Calculated properties

According to HSE06 on r2SCAN geometries, an H atom (neighbours Zn at 1.77 Å (which has 4 O), In at 2.38 Å (5 O); nearest O at 2.29 and 2.43 Å) with the most spin in its sphere at interstitial H (charge 0; as H on metal; nearest metals Zn at 1.8 Å, In at 2.4 Å, Zn at 2.6 Å, In at 2.7 Å and Zn at 2.8 Å) in amorphous InGaZnO4 of low density (5.24 g/cm³) (remark: a learned potential made the glass; the structure isn't a minimum in HSE06; this form is never the stable one in HSE06) has a ¹H a$_{iso}$ of 897 MHz, a principal value of A(¹H) with the smallest magnitude of 892 MHz, an intermediate-magnitude principal value of the ¹H hyperfine tensor of 895 MHz and an A$_{max}$(¹H) (hyperfine principal value of largest magnitude) of 902 MHz.